Computed values

According to r²SCAN+rVV10, Nb/N co-substituted polar orthorhombic ZrO2, Nb at 12.5% of the cation sublattice and N at 6.25% of the anion sublattice (unstressed, one Zr28Nb4O60N4 special quasi-random structure, single-domain, long axis labelled 1, positive 3 along the polarization relative to the fluorite parent phase) (remark: not checked against measurements) has an elastic modulus C11 of 370 GPa, an elastic modulus C22 of 390 GPa, an elastic modulus C33 of 387 GPa, an elastic modulus C23 of 130 GPa, an elastic modulus C13 of 107 GPa and an elastic modulus C12 of 139 GPa.

At the r²SCAN+rVV10 level, the polar Pca2₁ phase of ZrO2 with 6.25 cat.% Be and compensating vacancies on 3.12% of O sites (unstressed, one Zr30Be2O62 special quasi-random structure, single-domain, long axis labelled 1, positive 3 along the polarization relative to the fluorite parent phase) (remark: not checked against measurements) shows an elastic modulus C11 of 338 GPa, an elastic modulus C22 of 347 GPa, an elastic modulus C33 of 348 GPa, an elastic modulus C23 of 118 GPa, an elastic modulus C13 of 101 GPa and an elastic modulus C12 of 130 GPa.

At the HSE06 hybrid DFT level, wurtzite ZnO with Na on 8.33% of the cation sites and Al on 8.33% of the cation sites (stress-free, one quasi-random Zn40Na4Al4O48 cell, single domain) (remark: not checked against measurements) shows an elastic modulus C11 of 191 GPa, an elastic modulus C12 of 105 GPa, an elastic modulus C13 of 92 GPa, an elastic modulus C33 of 186 GPa and an elastic modulus C44 of 41 GPa.

At the r2SCAN meta-GGA level, (Ca, Zr)-codoped w-AlN with Ca on 16.7% and Zr on 16.7% of cation sites ((0001) film, ε_xx = ε_yy = 0%, single SQS cell (Al32Ca8Zr8N48), single ferroelectric domain) (remark: not checked against measurements) shows an elastic modulus C11 of 266 GPa, an elastic modulus C12 of 129 GPa, an elastic modulus C13 of 113 GPa, an elastic modulus C33 of 220 GPa and an elastic modulus C44 of 80 GPa.

According to DFT-LDA, wurtzite Al0.75Sc0.25N with La on 16.7% of the cation sites ((0001) film at +1% biaxial strain, one quasi-random Al28Sc12La8N48 cell, single domain) (remark: not checked against measurements) has an elastic modulus C11 of 215 GPa, an elastic modulus C12 of 130 GPa, an elastic modulus C13 of 118 GPa, an elastic modulus C33 of 185 GPa and an elastic modulus C44 of 68 GPa.

According to DFT-LDA, the polar Pca2₁ phase of HfO2 with 6.25 cat.% Y and compensating vacancies on 1.56% of O sites (unstressed, one Hf30Y2O63 special quasi-random structure, single-domain, long axis labelled 1, positive 3 along the polarization relative to the fluorite parent phase) (remark: not checked against measurements) has an elastic modulus C11 of 407 GPa, an elastic modulus C22 of 400 GPa, an elastic modulus C33 of 391 GPa, an elastic modulus C23 of 137 GPa, an elastic modulus C13 of 134 GPa and an elastic modulus C12 of 167 GPa.

According to r2SCAN meta-GGA, the polar Pca2₁ phase of Hf0.5Zr0.5O2 with 6.25 cat.% Sr and compensating vacancies on 3.12% of O sites ((001)-oriented film, ε = -2% (biaxial), one Hf15Zr15Sr2O62 special quasirandom structure, monodomain, x1 along the long cell axis, x3 along P referenced to fluorite) (remark: not checked against measurements) has an elastic modulus C11 of 397 GPa, an elastic modulus C22 of 345 GPa, an elastic modulus C33 of 381 GPa, an elastic modulus C23 of 132 GPa, an elastic modulus C13 of 131 GPa and an elastic modulus C12 of 172 GPa.

According to r2SCAN meta-GGA, ZrO2 (polar orthorhombic, No. 29) doped with Lu and Nb on 3.12% and 3.12% of the cation sites respectively (unstressed, one Zr30LuNbO64 special quasi-random structure, single-domain, long axis labelled 1, positive 3 along the polarization relative to the fluorite parent phase) (remark: not checked against measurements) has an elastic modulus C11 of 343 GPa, an elastic modulus C22 of 382 GPa, an elastic modulus C33 of 375 GPa, an elastic modulus C23 of 124 GPa, an elastic modulus C13 of 99 GPa and an elastic modulus C12 of 130 GPa.